DFT results

[AM05] TiNbMoCo (F-43m, No. 216): volume per atom = 14.5 Å³/atom
[MS1] BaTiN2 (P4/nmm): volume per atom = 16.1 Å³/atom
[r2SCAN+D3(BJ)-ATM] Lu2C (P-3m1, No. 164): volume per atom = 20.5 Å³/atom
[GGA-PBEsol] In2SiO (I-42d, No. 122): volume per atom = 21.0 Å³/atom